Computed values

Q: What does r²SCAN on r²SCAN+rVV10 geometries give for a vacuum-separated HfO2 (110) slab containing 6 cation planes and constructed from the tetragonal structure (space group P42/nmc) (orientation given for a 3.6 × 3.6 × 5.2 Å bulk cell, each surface carrying 1 adsorbed HF per 26 Å²) (remark: not checked against measurements; it may have no barrier to the lower form; sensitive to the arrangement of H; only metastable)?
A: The absolute vacuum-level difference between the two surfaces is 0.02 eV.

Q: What does HSE06 on r²SCAN geometries give for an In atom (bonded to 6 O; 3.35 Å from the defect) at an O vacancy holding one H (charge +1; as H on metal; the missing O was bonded to 4 In; nearest metals In at 2.2 Å, In at 2.3 Å, In at 2.5 Å, In at 2.7 Å and Zn at 2.9 Å) in amorphous In-Zn oxide (In:Zn = 5:1) (remark: such values missed their lab check, which had only other elements; a learned potential made the glass)?
A: The C_Q(¹¹⁵In) is 185 MHz.

Q: What does detailed balance with unit sticking on r²SCAN+rVV10//rev-vdW-DF2 give for MoI3 adsorbed on Mo(321) (remark: the same calculation in rev-vdW-DF2 missed its lab check on binding energies; a bond is so stretched that an adsorbate may be little more than its pieces; some starts fell apart, so it may be short-lived)?
A: The log10(kd/s⁻¹) for desorption at 200 °C is -71.2, the log10(kd/s⁻¹) for desorption at 300 °C is -55.6 and the log10(kd/s⁻¹) for desorption at 400 °C is -44.7.

Task: estimate the DFT (r2SCAN) result for interstitial H in amorphous In-Ga-Zn oxide (In:Ga:Zn = 5:1:3) (remark: a learned potential made the glass; not checked against measurements; leaves out levels buried in the valence band; some of its traps are shallow in r2SCAN, and may ionise in a larger cell).
Answer: standard deviation over sites of the filled Kohn-Sham defect level (charge -1, as a hydroxyl beside two trapped electrons) 0.25 eV

Q: What does ωB97M-V//ωB97X-D3(BJ) give for gaseous Co(EtCp)2 (name: bis(ethylcyclopentadienyl)cobalt) (remark: the double hybrid and the other functionals disagree)?
A: The vertical ionisation energy (VIE) is 5.49 eV and the adiabatic IE is 5.30 eV.

Q: What does RPBE on rescaled r²SCAN geometries give for a free-standing 0.41 nm thick (11-20) film of Ru (P63/mmc) (3 atomic layers) (remark: functionals differ widely on its moments)?
A: The max. site magnetic moment is 0.00 μB.

Task: estimate the PBEsol ΔSCF on r²SCAN geometries result for the As–N complex (As_{Ga}–N_{As}) in zinc-blende gallium arsenide (F-43m) (charge 0, atom: N with 3 Ga at 1.92 to 1.93 Å, part of the defect) (remark: such values missed their lab check; one k-point can split like atoms by about 0.3 eV).
Answer: N 1s core-level binding energy shift relative to substitutional N on the As site in charge state 0 -1.24 eV

Task: estimate the r²SCAN with HSE06 band edges result for Hf on Al's site in InAl7N8 (Cm) (an ordered alloy, on the 4b site with 4 N neighbours at a mean 1.89 Å, with chemical potentials relative to the elements of -4.1 eV for Hf and -3.06 eV for Al) (remark: not checked against measurements).
Answer: ΔEf(q = -1) with the Fermi energy at the VBM 8.10 eV

Q: What does DFT (r2SCAN) give for AlScAg2 (Fm-3m) (r2SCAN-relaxed structure)?
A: The ⟨vF⟩ is 6.78 ×10⁵ m/s.

Q: What does ωB97M-V//ωB97X-D3(BJ) give for the gas-phase oxidative-addition pathway from Co(CO)2(NO) + H2O to CoH(OH)(CO)2(NO) (remark: this method missed its lab check on transition metals' reaction enthalpies; spin-contaminated)?
A: The enthalpy of reaction at 298 K is 82.7 kJ/mol, the reaction Gibbs energy ΔrG at 100 °C and 1 bar is 135.5 kJ/mol, the reaction Gibbs energy ΔrG at 200 °C and 1 bar is 149.6 kJ/mol, the reaction Gibbs energy ΔrG at 300 °C and 1 bar is 163.6 kJ/mol and the reaction Gibbs energy ΔrG at 400 °C and 1 bar is 177.3 kJ/mol.

Q: What does RPBE//r²SCAN+rVV10 give for the reaction H* + H* → H2(g) (recombinative desorption; both atoms leave one Ge atom) with both atoms from the first of two neighbouring top atoms that aren't dimerised (GeH-H and GeH-H) on H-terminated Ge(001)-(2×1) under −1.5% biaxial strain (2.48 nm² slab cell) (remark: r2SCAN+rVV10 missed its lab check on barriers)?
A: The activation barrier is 1.55 eV and the reverse activation energy from the adsorbed products is 0.74 eV.

Q: What does LAK give for Au2Ca (Imma) (r2SCAN-relaxed structure, a < b < c)?
A: The ballistic-limit conductance per cross-sectional area, current crossing the (111) plane is 0.491 ×10¹⁵ S/m².